Simulation summary

Within PET-OMat-S (machine-learned potential), MgZrIrTl (space group F-43m, No. 216) is found to have a ΔEf of -0.24 eV per atom.

In3PSb2 (space group P3m1, No. 156) was studied in PET-OMat-S+D3(BJ) (machine-learned potential), where its ΔEf equals -0.03 eV per atom.

WRh3 (space group P6_3/mmc, No. 194) was studied in GGA-PBEsol, where its ΔEf equals -0.30 eV per atom.

YNbP2 (space group R-3m, No. 166) was studied in GGA-PBEsol, where its ΔEf equals -1.21 eV per atom.

Within r2SCAN meta-GGA, Ti4As5 (space group I4/m, No. 87) is found to have a ΔEf of -0.87 eV per atom.

GaGeS (space group R-3m, No. 166) was studied in optPBE-vdW, where its ΔEf equals -0.46 eV per atom.

MgNa2SnS4 (space group I-4, No. 82) was studied in r2SCAN meta-GGA, where its ΔEf equals -1.18 eV per atom.

ZrAgZn (space group P-6m2, No. 187) was studied in r²SCAN-L, where its ΔEf equals -0.14 eV per atom.